SrCa2Zn8Ga (No. 166) by hybrid DFT (HSE06) => density of states N(E) averaged over approximately E_F ± 0.4 eV 0.353 states/eV per atom, mixing enthalpy with respect to R-3m SrCa2Zn9 and R-3m SrCa2Ga9 -14.73 meV atom⁻¹
VGeO4 (No. 82), neutral vacancy on the vanadium sublattice (v_V), supercell size: 30 atoms by hybrid DFT (HSE06) => calculated maximum gap around the Fermi energy 2.152 eV, calculated energy of the lowest unoccupied state relative to the highest occupied state 2.152 eV, net spin magnetic moment per cell 0.000 μB, largest local magnetic moment (spin contribution) 0.000 μB
Ti2CoAl (11-20) surface (No. 160), slab thickness = 8.5 Å by DFT (PBEsol) => net magnetic moment μ 0.07 μB/atom
Co2ZnGe (No. 123), Pd replacing Co (Pd_Co), 1 in every 16 substituted by BEEF-vdW (remark: doubtful: it includes the strain energy of another functional's geometry) => substitution energy E_sub -0.36 eV
Sr2AgAl (P21/m) by DFT-LDA (remark: doubtful: it includes the strain energy of another functional's geometry) => E_form -0.23 eV/atom
D022 NbAl3 (100) surface (No. 139), slab thickness = 9.6 Å by r2SCAN+rVV10 => calculated E_gap 0.00 eV [measured: bulk NbAl3 (phase not stated): band gap 0 eV (metallic, no gap)]
LaSc2Rh9 (No. 12) by PET-OMAD-S (machine-learned potential) (remark: doubtful: the cell is unstable against strain in DFT) => G_Hill 47.67 GPa, polycrystalline Young's modulus (Hill) 131.7 GPa, polycrystalline Poisson's ratio ν (Hill average) 0.381, polycrystalline longitudinal sound velocity 5.043 km s⁻¹, shear sound speed (polycrystalline) 2.212 km s⁻¹, Debye characteristic temperature from elastic data 292.6 K
Mg2CuGaSe4 (I-42m), S substituting for Se, 1 in 20 by DFT (r2SCAN) => substitution energy E_sub -0.32 eV
MgPb3S3Se (No. 1), neutral vacancy on the Pb sublattice (V_Pb) (site 2 of 3), supercell size: 32 atoms by r2SCAN+rVV10 => calculated maximum gap around the Fermi energy 1.216 eV, calculated energy of the lowest unoccupied state relative to the highest occupied state 0.000 eV
PbRuO3 (P63mc) by DFT (r2SCAN) => ρ 7.901 g/cm3, mean distance to the closest neighbouring atom 2.046 Å, unit-cell edge length a 5.810 Å, c-axis lattice parameter 5.123 Å, mean Pb–neighbor distance (9 nearest neighbors) 2.851 Å
MnBi2Te4 (P-1), neutral Mn vacancy (site 2 of 2), 28-atom cell, from the pure elements by DFT (PBEsol) (remark: not the ground state) => defect formation energy 0.28 eV
MgAl2O4 (Cmcm), Zn substituting for Mg, 1 in 6 by SevenNet-0 (machine-learned potential) => substitution energy E_sub 2.87 eV